Calculated properties

the Wulff shape of zinc blende (F-43m) AlN, bare, built from the faces (110) / r²SCAN+rVV10 (remark: not checked against measurements) / area share of the (110) faces: 100 %
Wulff shape of α-PbO2-type (Pbcn) TiO2, bare, built from the faces (001), (100), (110) / r²SCAN+rVV10 (remark: not checked against measurements) / area share of the (110) faces: 66 % / area share of the (001) faces: 31 % / area share of the (100) faces: 3 %